Simulation summary

crystal; symmetry; case; theory; result; measured
wurtzite BeS; P6_3mc, #186; +1% biaxial strain parallel to (0001); r²SCAN; "lattice parameter a 3.471 Å; length of lattice vector c 5.648 Å; crystallographic density Dx 2.314 g/cm³; ⟨dNN⟩ 2.119 Å; min. Be–1NN distance 2.119 Å; longest Be bond length in the first coordination shell 2.124 Å"; unstrained BeS (cubic, F-43m): density = 2.36 g/cm³ (298 K)
tetragonal ZrSn2Ga; I4/mmm, #139; -; HSEsol; wavenumber of the lowest-lying optical phonon at the Brillouin zone centre (negative if imaginary) 76.30 cm^-1; -